Calculated properties

Within harmonic transition-state theory on RPBE//rev-vdW-DF2, the reaction Cu(dmap)2* → Cu(dmap)* + dmap* on Al-terminated θ-CuAl2(001) precovered with 10.9 O per nm² (1.83 nm² cell, dmap: 1-dimethylamino-2-propoxide) (remark: the layer has a lower arrangement that the search missed; the surface itself rearranges; the layer rearranges into a higher form than its reference, and a lower one may exist) is found to have a log10 of the reaction probability per collision from the gas (300 °C, if the layer doesn't block it) of -1.0.